{"compound": "Cu2SiSe3", "space_group": "Imm2, orthorhombic", "method": "HSE", "incompressibility [GPa]": 66}